Formula & Space group & Case & Functional & Remark & Result \\
\hline
orthorhombic Pb$_{2}$FeTaO$_{6}$ & Pmm2 & under uniaxial strain of +1% in the [001] direction & r2SCAN & not the ground state & longest Pb–neighbour distance in the first coordination sphere 3.253 angstrom \\
Cr3FeCo4 & I4/mmm & -3% biaxial strain in the (001) plane & PBEsol & doubtful & ε$_{⊥}$ (normal to the (001) plane) 2.879 % \\
Ta2NbIr3In3 & Amm2 & - & PBEsol & - & V/N 16.8 A^3/atom \\
monoclinic La$_{6}$HfSc$_{2}$ & C2/m & C2/m ordered phase, 67% dissimilar pairs & SevenNet-0 (machine-learned potential) & - & ΔH$_{f}$ 0.11 eV atom⁻¹ \\